r2SCAN+rVV10 gives RhPS (space group Pca2<sub>1</sub>, #29) an enthalpy of formation of -0.89 eV atom⁻¹.

DFT-r2SCAN predicts that ZnScN (space group P3, #143) has a mean atomic volume of 12.5 Å³/atom.

r2SCAN+rVV10 gives Fe<sub>2</sub>ScSbS<sub>5</sub> (space group P-1, #2) a mean atomic volume of 22.0 Å³/atom.

DFT-r2SCAN gives Mn3Al10 (space group P63/mmc) a mean atomic volume of 14.8 Å³/atom.

DFT-PBEsol predicts that HfSb (space group P2<sub>1</sub>3, #198) has a net spin moment of 0.00 μB/atom.

DFT-r2SCAN gives Ta2VN5 (space group C2/m) a net spin moment of 0.00 μB/atom.

DFT-r2SCAN gives CoGaB (space group C2/c) a mean atomic volume of 10.6 Å³/atom.

r2SCAN+rVV10 gives Th<sub>2</sub>BTe (space group R-3m, #166) a G of 52 GPa and an E-modulus of 131 GPa.

DFT-r2SCAN gives the (210) facet of ScPtGa (space group Pnma, #62) a γ<sub>surf</sub> of 1.39 J/m².

r2SCAN+rVV10 gives PdZrF<sub>8</sub> (space group P2<sub>1</sub>, #4) a net spin moment of 0.00 μB/atom.

DFT-r2SCAN gives Zn<sub>3</sub>InSi (space group I4mm, #107) a net spin moment of 0.00 μB/atom.

DFT-PBEsol predicts that Ta<sub>5</sub>SiC<sub>4</sub> (space group P6<sub>3</sub>/mmc, #194) has a G of 162.4 GPa and an E-modulus of 411 GPa.

DFT-r2SCAN predicts that the (100) facet of aluminium vanadate (space group I-4, #82) has a γ<sub>surf</sub> of 0.82 J/m².

DFT-r2SCAN gives ordered Na<sub>0.5</sub>Li<sub>0.5</sub>Sn (space group R-3m, #166) a net spin moment of 0.00 μB/atom.

DFT-r2SCAN predicts that CaIr<sub>2</sub>O<sub>5</sub> (space group Pnnm, #58) (remark: the magnetic order is undecided) has a net spin moment of 0.00 μB/atom.

DFT-r2SCAN gives Zn3MoO6 (space group P3) an enthalpy of formation of -1.79 eV atom⁻¹.